First-principles data

Crystal  Space group  System  Method  Remark  Result
the reaction SiF2I* → SiFI* + F* on Si-terminated TaSi2(10-12)  -  -  r2SCAN+rVV10//rev-vdW-DF2  the same calculation in rev-vdW-DF2 missed its lab check  Ea from the adsorbed reactant 0.63 eV
amorphous In-Ga-Zn oxide (In:Ga:Zn = 4:2:3)  -  O atom (bonded to 2 In and 1 Zn; 2.99 Å from the defect) at an O vacancy holding one H (charge -1; as H on metal; the missing O was bonded to 1 In, 1 Ga and 2 Zn; nearest metals In at 1.4 Å, In at 2.1 Å, In at 2.1 Å, Zn at 3.0 Å and Ga at 3.4 Å)  r²SCAN  not checked against measurements; a learned potential made the glass; metals trap two of the electrons, and in HSE06 such forms are almost never as stable as charge +1; without the cell's charged background, about 0.2 eV higher per unit of positive charge; with the core hole its sign may differ  initial-state O 1s core-level shift (CLS) from the mean O binding energy in the defect-free film -0.33 eV; initial-state contribution to the O 1s binding energy shift, referenced to the same atom with no defect present -0.04 eV
monoclinic HfO2  P21/c  Pd dopant on a Hf site (PdHf), net spin 1 μB at charge -1 and 0 μB at charge -2, in a metastable form at charge -1  HISS  this method missed its lab check  (-/2-) charge transition level above the VBM 2.45 eV; (-/2-) charge transition level below the CBM 4.12 eV
CH2N(ads) → HCN(ads) + H(ads) on Si-terminated PtSi(011) (axes b < a < c)  -  -  harmonic transition-state theory on RPBE//rev-vdW-DF2  -  base-10 logarithm of the forward reaction rate constant in s⁻¹ at 200 °C 2.3; base-10 logarithm of the forward reaction rate constant in s⁻¹ at 300 °C 4.2; base-10 logarithm of the forward reaction rate constant in s⁻¹ at 400 °C 5.5; lg(k_rev/s⁻¹) at 300 °C, site-normalised, unit coverages 5.5
Ge  Fd-3m  in tension along [211], other stresses relaxed  HSE06 on r2SCAN geometries  on a coarse k-mesh that may miss the band edges  band gap at the r2SCAN maximum stress 0.00 eV
gaseous InMe2(OPh)⁺  -  doublet, cation of: dimethyl(phenoxo)indium  ωB97X-D3(BJ)  -  shortest In–C bond length (central atom to ligand) 2.090 Å; center-to-ligand d_max(In–C) 2.097 Å; In–O separation 2.212 Å; θ(C–In–C) 160 degrees; smallest C–In–O valence angle 98 degrees; maximum C-In-O angle 102 degrees
gaseous Mo(C6H6)2  -  name: bis(benzene)molybdenum  binary-encounter-Bethe (BEB) theory on Hartree-Fock orbitals with an ωB97M-V threshold  not checked against measurements; Hartree-Fock's electronic state may differ from DFT's  maximum total electron ionization cross section σ_max 35.7 Å²; electron energy at which the ionization cross section peaks 67 eV
CH3C(CH3)O adsorbed on Si/Ti-terminated Ti5Si3(0001)  -  -  detailed balance with unit sticking on RPBE//rev-vdW-DF2  the same calculation in rev-vdW-DF2 missed its lab check on binding energies; its magnetic state may differ from rev-vdW-DF2's; the program warned about an electronic state  lg(k_des/s⁻¹) at T = 200 °C 2.8; lg(k_des/s⁻¹) at T = 300 °C 5.4; lg(k_des/s⁻¹) at T = 400 °C 7.3
reaction AlH(Cp)* → Al(Cp)* + H* on Al-terminated θ-CuAl2(001)  -  -  rev-vdW-DF2  this method puts whole depositions too far uphill  reaction energy E_rxn, non-interacting separate adsorbates 0.24 eV
amorphous indium-gallium oxide (1:1 In:Ga)  -  O atom (bonded to 1 In and 2 Ga; 3.73 Å from the defect) at interstitial H (charge -1; as a hydroxyl; nearest metals Ga at 2.3 Å, In at 2.5 Å, In at 2.8 Å, In at 3.1 Å and In at 3.4 Å)  r²SCAN  such values missed their lab check; a learned potential made the glass; metals trap two of the electrons, and in HSE06 such forms are almost never as stable as charge +1; includes a lasting rearrangement of the glass  ¹⁷O QCC (C_Q) 6.28 MHz; quadrupolar asymmetry parameter ηQ 0.19
Cu  Fm-3m  Cu vacancy at the top of the slip by 1/2[1-10] on (110)  RPBE on r2SCAN geometries  not checked against measurements  E_seg at the site nearest the fault plane, negative for binding -0.823 eV
AlN  -  H dopant on a N site (HN), charge +2, no free-carrier scattering, 1e20 defects/cm³, averaged over directions  HSE06 (partly with r2SCAN force constants) + T-matrix and Boltzmann transport  the same calculation in r2SCAN missed its lab check on dopants that give free carriers; the defect's scattering is probably a little low  300 K lattice thermal conductivity with phonon MFPs boundary-limited to 20 nm 27.2 W/m-K; 300 K lattice thermal conductivity with phonon MFPs boundary-limited to 100 nm 54.2 W/m-K; 300 K lattice thermal conductivity with phonon MFPs boundary-limited to 1000 nm 94.0 W/m-K
a-Ta2O5 surface, OH coverage 4.7 nm⁻²  -  reaction O-H* + AlMe3 → O-AlMe2* + CH4 (first ligand exchange), 1.27 nm² cell  ωB97M-V//r2SCAN+rVV10  not checked against measurements; one patch of a glass that a learned potential made  pre-reaction adsorption energy, negative when bound -1.74 eV; reaction energy ΔE, separated reactants → separated products -2.88 eV; ΔE_rxn from the separated reactants to the separated products, at the most favourable site found -3.28 eV; energy change from separated reactants to products still adsorbed on the surface -3.06 eV; ΔE_des of the gaseous product 0.18 eV
aqueous cleavage of the Si-O bond of Si(OSi(OH)3)2F-OSi(OH)3 (a cluster model of SiO2) by HF with H3O⁺  -  3 further explicit waters, etchant at 1 mol/L, its parts already together, associative path  LC-ωPBE-D3(BJ)/SMD//B3LYP-D4  this method missed its lab check; the change with temperature is unreliable  log10 of the Eyring rate constant per bond (s⁻¹) at 80 °C and 1 M preassociated etchant 0.4
one rhodium atom on an unsupported 1H-phase MoTe2 monolayer with one tellurium vacancy on the upper side  -  at the transition state for passing through  r2SCAN+rVV10  -  height relative to the layer mid-plane (negative below) -2.34 Å; electrons lost by Rh according to Bader charge analysis -0.40 e; local magnetic moment on the Rh atom from Hirshfeld partitioning 0.17 μ_B; net spin moment 1 μ_B; minimum Rh–Te distance 2.45 Å; minimum Rh–Mo distance 2.49 Å
Σ83 (735)[11-2] symmetric tilt grain boundary in fcc Au  -  -  PBEsol + spin-orbit coupling + Landauer transport  the same calculation in r2SCAN missed its lab check  specific resistance 0.354 fΩ m²; mean electron reflectivity 23.5 %; Landauer conductance per unit cross-sectional area 0.6638 ×10¹⁵ S/m²
TiO2(001) (anatase, hydroxylated, terminal OH at 4.7 nm⁻²)  -  O atom (in C6H15O3Ti; bonded to C and Ti) of the adsorbed product of the step O-Ti(OiPr)3* + H2O → O-Ti(OH)(OiPr)2* + iPrOH (earlier: Ti(OiPr)4 binds at O-H and loses OiPr as iPrOH), coverage 0.78 per nm²  r2SCAN on r2SCAN+rVV10 geometries  the real surface's full reconstruction is left out; the product may have lower forms  Bader charge on O in the ground state -1.12 e; final-state Bader charge of O, including the core-hole charge -0.69 e; increase in the adsorbate's Bader electron population with the core hole (an overestimate of the charge transfer) 0.26
Cu2O(100) with bridging OH at an areal density of 5.6/nm², standing in for copper's native oxide  -  reaction O-H* + RuO4 → O-RuO3(OH)*, 1.43 nm² cell  HSE06-D3(BJ)//r2SCAN+rVV10  r2SCAN+rVV10 missed its lab check on barriers; a lower path may exist; a structure isn't fully relaxed; the path was followed in a higher electronic state  saddle-point energy relative to the isolated reactants -0.69 eV
the gas-phase reaction ZnMe(OEt) → Zn(OEt) + Me  -  -  r2SCAN-D4//PBE0-D3(BJ)  the same calculation in ωB97M-V missed its lab check  bond dissociation enthalpy, ΔH_298 294.6 kJ mol⁻¹
a-InGaZnO4 at a low density of 5.53 g/cm³  -  Zn atom (with a share of the trapped electrons; neighbours O at 1.97 and 2.07 Å; H at 1.93 Å; nearest metal In at 2.64 Å; 1.93 Å from the defect) at an O vacancy holding one H (charge -1; as H on metal; the missing O was bonded to 1 Ga and 2 Zn; nearest metals Ga at 1.8 Å, Zn at 2.1 Å, Zn at 2.6 Å, In at 2.9 Å and Ga at 3.1 Å)  r²SCAN  not checked against measurements; a learned potential made the glass; the structure isn't a minimum in HSE06; it may ionize in a larger cell; metals trap two of the electrons, and in HSE06 such forms are almost never as stable as charge +1; includes a lasting rearrangement of the glass; without the cell's charged background, about 0.2 eV higher per unit of positive charge; with the core hole its sign may differ  initial-state Zn 1s core-level shift (CLS) from the mean Zn binding energy in the defect-free film 1.03 eV; initial-state contribution to the Zn 1s binding energy shift, referenced to the same atom with no defect present 0.76 eV
gas-phase fragmentation reaction [GeH3(NH2)]⁺ → [NH2]⁺ + GeH3  -  -  ωB97M-V//ωB97X-D3(BJ)  not checked against measurements  ΔE of dissociation at 0 K 5.57 eV
gaseous tin tetrachloride (SnCl4)  -  Cl atom (bonded to Sn; one of 4 alike), isolated molecule  PBEsol ΔSCF on r2SCAN+rVV10 geometries  -  Cl 2p3/2 photoelectron peak position on a vacuum-referenced binding-energy scale calibrated with one experimental line 206.26 eV; Cl 2p3/2 XPS chemical shift referenced to the Cl atom bonded to H in the free HCl molecule -1.13 eV
ZnSe  -  interstitial B (B_{i})  r2SCAN with HSE06 band edges  a lower state may be missing; such peaks were too low in GaN  peak emission energy Eem for hole capture at charge 0 (if radiative) 0.87 eV
clean Si0.25Ge0.75(001)-2×1  -  band of the antisymmetric Si-H stretch of SiH2 bonded to two Si (one mode per cell) at the reacting site after the step Si2H6(g) → Si2H5* + H* (at the two atoms of one dimer (bare Si and bare Si)), 2.5 nm² cell  rev-vdW-DF2  the product may have lower forms  harmonic normal-mode frequency 2119 cm^-1